DFT results

compound	space group	method	calculated bandgap [eV]
Zn3HfTi2N6	P31m	r2SCANh	2.40
Pd2I3Br	P-1	an optimally tuned hybrid with spin-orbit coupling	2.10